Compound; Space group; Method; Result
BaSrSn2O4; Pmm2; HSE; mean separation ⟨d⟩ between barium and its 6 closest neighbors 2.660 Å
BaSrSnTe3; C2; HSE; "mean separation ⟨d⟩ between barium and its 6 closest neighbors 3.427 Å; mean separation ⟨d⟩ between strontium and its 6 closest neighbors 3.398 Å"